| Formula | Space group | Case | Method | Remark | Result |
|---|---|---|---|---|---|
| rhombohedral Ga3N2P | R3, no. 146 | - | GGA-PBEsol | - | calculated electronic gap between occupied and empty levels 0.121 eV |
| tetragonal CaGa4V2 | I4/mmm, no. 139 | (101)-oriented surface, 4.0 Å film | r²SCAN | - | DOS within ~0.2 eV of EF 0.878 states/eV per atom |
| Si4CGe3 | P3m1 | (11-20) surface, 5.5 Å film | vdW-DF2 | doubtful | DOS within ~0.2 eV of EF 0.192 states/eV per atom |
| tetragonal AsBe2PSr | I4mm, no. 107 | neutral arsenic vacancy, 25-atom cell, from the pure elements | MS2 | doubtful: it includes the strain energy of another functional's geometry | defect formation enthalpy ΔHf 3.08 eV |
| monoclinic B4Nb3 | C2/m, no. 12 | hafnium-for-niobium substitution (7-fold site), 1 in 15 | r²SCAN+SOC | doubtful: it includes the strain energy of another functional's geometry | substitution energy E_sub -0.21 eV |
| tetragonal Al4CoCu3 | P4/mmm, no. 123 | (110)-oriented surface, 10.3 Å film | GGA-PBEsol | - | E_surf 1.42 J/m2 |
| orthorhombic RhSiTi | Pnma, no. 62 | (100)-oriented surface, 6.2 Å film | GGA-PBEsol | - | E_surf 2.61 J/m2 |
| gunningite (H2O5SZn) | - | neutral zinc vacancy, 36-atom cell | r²SCAN | - | total magnetic moment per cell 2 μB; maximum local spin moment 0.266 μB |
| trigonal Co5RhRu2 | P3m1, no. 156 | nickel-for-cobalt substitution (next to 12 Co), 5% Ni | GGA-PBEsol | doubtful | DOS within ~0.4 eV of EF 1.104 states/eV per atom; spin polarization near the Fermi level -13.12 %; total magnetic moment per cell 22.03 μB; maximum local spin moment 1.797 μB |
| tetragonal Cu4Mo | I4/mmm, no. 139 | - | SG4 | - | calculated energy band gap 0.00 eV |
| cubic Rh7W | Fm-3m, no. 225 | neutral antisite tungsten on the rhodium sublattice (next to 12 Rh), 32-atom cell | r²SCAN | - | mean outward displacement of first-shell atoms from the defect site -0.017 Å; maximum displacement of a host atom from its unrelaxed position 0.017 Å |
| WMoS2Te2 | - | sheet | r²SCAN | - | a 3.366 Å; cell parameter along the b axis 5.833 Å; vertical distance between the top and bottom atoms 3.360 Å |
| orthorhombic B4Ta3 | Immm, no. 71 | phosphorus-for-boron substitution (9-fold site), 1 in 20 | r²SCAN | - | a 3.162 Å; cell parameter along the b axis 3.302 Å; c 14.05 Å; ⟨d⟩ from the doped site to its 2 NNs 2.013 Å; volumetric strain based on volume per atom 1.726 % |
| monoclinic Bi2O4Zn | C2/m, no. 12 | germanium-for-bismuth substitution, 1 in 8 | r²SCAN | - | a 10.30 Å; cell parameter along the b axis 3.384 Å; c 6.649 Å; ⟨d⟩ from the doped site to its 3 NNs 1.823 Å; volumetric strain based on volume per atom -0.752 % |
| orthorhombic AlRu3Sc2 | Cmmm, no. 65 | (010)-oriented surface, 19.7 Å film | HSE | doubtful: it includes the strain energy of another functional's geometry | E_surf 2.04 J/m2 |
| monoclinic CoNi3Pt4Si8 | Pm, no. 6 | neutral antisite cobalt on the platinum sublattice (site 4 of 4), 32-atom cell, from the pure elements | r²SCAN | - | defect formation enthalpy ΔHf 0.50 eV |
| Ca2NiC2 | P-3m1 | (010) surface, 6.6 Å film | PET-OMat-S (machine-learned potential) | - | E_surf 0.56 J/m2 |
| Mo2Se3Te | P3m1 | - | rev-vdW-DF2 | - | a 3.360 Å; c 13.27 Å |
| monoclinic Al2As4Ba2Sr | C2/m, no. 12 | (010)-oriented surface, 8.3 Å film | r²SCAN | - | electron affinity 2.95 eV |
| CoCu3Sn6 | P21/c | (001) surface, 4.6 Å film | GGA-PBEsol | - | E_surf 0.84 J/m2 |
| orthorhombic CaF6Zr | Cmme, no. 67 | - | HSE | - | calculated widest gap in the density of states around EF 8.635 eV; calculated electronic gap between occupied and empty levels 8.635 eV |
| zircon-type HfO4Si | - | tungsten-for-silicon substitution, 1 in 8 | GGA-PBEsol | - | total magnetic moment per cell 2 μB |
| K2NiF4-type O4Sr2V | - | antimony-for-vanadium substitution, 1 in 5 | HSE | - | total magnetic moment per cell 5 μB; maximum local spin moment 1.036 μB |
| CaN6Zr5 | - | (010)-oriented film, about 15 Å thick ({110} on the underlying cubic axes), with O for the outermost N | HSE | - | DOS within ~0.2 eV of EF 0.348 states/eV per atom |
| Mn4Co3Ni | I4/mmm | (100) surface, 8.0 Å film | GGA-PBEsol | - | E_surf 2.62 J/m2 |
| Al2CO | I-42d | (110) surface, 7.8 Å film | GGA-PBEsol | - | electron affinity 3.95 eV |
| Ir7Rh | Fm-3m | neutral Rh vacancy, 32-atom cell | GGA-PBEsol | - | DOS within ~0.4 eV of EF 1.041 states/eV per atom |
| orthorhombic Ni5V3 | Pbam, no. 55 | neutral nickel vacancy (site 1 of 3), 32-atom cell | r²SCAN | - | mean outward displacement of first-shell atoms from the defect site -0.026 Å; maximum displacement of a host atom from its unrelaxed position 0.116 Å |
| trigonal FeIr2 | P-3m1, no. 164 | - | MGGAC | - | magnetization M 1.04 μB/atom |
| tetragonal HfMo3Nb2 | P4/mmm, no. 123 | zirconium-for-niobium substitution, 1 in 8 | r²SCAN | - | substitution energy E_sub 0.57 eV |
| triclinic ordered InSe0.25S0.75 | P1, no. 1 | - | r²SCAN+D4 | doubtful: it includes the strain energy of another functional's geometry | ΔEf -0.71 eV per atom |
| rhombohedral Cr2NRh | R3m, no. 160 | (11-20)-oriented surface, 4.0 Å film | r²SCAN | - | average nearest-neighbor distance 1.998 Å; vertical distance between the film's topmost and bottommost nuclei 3.074 Å; separation of the closest pair of atoms 1.847 Å |